1. Mg3SeTe2 [P63mc], Ga substituting for Mg (next to 1 Se and 3 Te), 1 in 18: DFT-HSE06 calculated width of the largest electronic gap close to E<sub>F</sub> 1.773 eV, calculated HOMO-LUMO energy gap ΔE<sub>HL</sub> 0.386 eV, cell spin magnetic moment 0.977 μB, largest local magnetic moment (spin contribution) 0.253 μB
2. CaMgF<sub>4</sub> [P4/mmm]: HSE06@PBE calculated bandgap energy 8.61 eV
3. NiAs-type MnSb [P63/mmc], (10-10) surface, 14.2 Å film: DFT-PBE total magnetic moment per atom 1.64 μB/atom
4. TiW<sub>2</sub>NbO<sub>8</sub> [Pmmm]: DFT-PBE cell volume per atom 11.3 Å3/atom
5. HfZrSi2O8 [I-4]: DFT-PBE crystal density 6.297 g/cc, ⟨d<sub>NN</sub>⟩ 1.746 Å, a-axis length 4.759 Å, c 10.57 Å, Si–neighbour distance averaged over the 4 closest atoms 1.667 Å
6. Ge<sub>3</sub>SiO<sub>8</sub> [P2/m]: DFT-PBEsol calculated width of the largest electronic gap close to E<sub>F</sub> 1.748 eV, calculated HOMO-LUMO energy gap ΔE<sub>HL</sub> 1.748 eV
7. Heusler Ni2MnSn [Fm-3m]: DFT-PBEsol a-axis length 5.962 Å, crystal density 9.123 g/cc, ⟨d<sub>NN</sub>⟩ 2.582 Å, min. internuclear distance 2.582 Å [observed: a = 6.05 Å (L2_1 Heusler)]
8. Al<sub>2</sub>InGaO<sub>6</sub> [P-3m1], Cl<sub>O</sub> (next to 1 Al and 3 Ga), with 16.7% chlorine: HSEsol (remark: doubtful) cell spin magnetic moment 0.439 μB, largest local magnetic moment (spin contribution) 0.208 μB
9. Bi2As2SeTe5 [P2/m]: PBEsol+D3 calculated bandgap energy 0.00 eV
10. CsCl-type RuAl, (110) surface plane, 6.3 Å thick layer: DFT-r2SCAN vacuum work function 4.74 eV
11. TaNbAsP [Pc], Mo substituting for Nb, 1 in 8: DFT-r2SCAN substitutional energy 1.09 eV
12. HfZrO<sub>3</sub>Te [Pmm2], two-dimensional structure, 1L nanosheet: HSE06@PBE (remark: doubtful) VBM depth below vacuum 5.14 eV